First-principles data

N$_{3}$WY (No. 161), -3% uniaxial strain along [11-20] | TPSS | calculated band gap: 1.5 eV
Sc3Ru2Ni (P4/mmm) | SevenNet-0 (machine-learned potential) | shear modulus (VRH average): 27.55 GPa | VRH Young's modulus: 76.74 GPa | c$_{11}$: 174.0 GPa | c$_{12}$: 86.58 GPa | c$_{13}$: 95.76 GPa | c$_{33}$: 170.2 GPa
InLa$_{2}$Te (No. 63) | r2SCAN+D4 | ΔE$_{f}$: -1.3 eV atom⁻¹
Cd$_{4}$MgS$_{5}$ (No. 160), -2.4% biaxial strain in the (11-20) plane | DFT (r2SCAN) | strain energy per atom: 7.801 meV/atom | average of the two in-plane principal stresses (tension taken as positive): -2.067 GPa
CuMg$_{3}$Rh$_{2}$ (No. 65) | HSEsol | calculated band gap: 0.0 eV
GaSr$_{5}$ (No. 123) | DFT (r2SCAN) | ρ$_{0}$ × λ (∥ c): 33.07 10⁻¹⁶ Ω m²
Li$_{2}$NbO$_{6}$Ta (No. 38), +0.5% biaxial strain in the (001) plane | DFT (r2SCAN) (remark: without LO-TO splitting) | highest optical phonon frequency at Γ: 888 cm⁻¹
AgAlS$_{2}$ (silver aluminum disulfide) (No. 115), at 1 GPa | DFT (r2SCAN) | lowest zone-centre optic mode frequency (negative when imaginary): 63.65 cm⁻¹ | average high-frequency dielectric constant: 5.287 | orientationally averaged refractive index in the long-wavelength limit: 2.300 | linear birefringence (e-ray index minus o-ray index): 0.138; vs lab value: AgAlS2 (chalcopyrite, I-42d) at ambient pressure: refractive index 2.3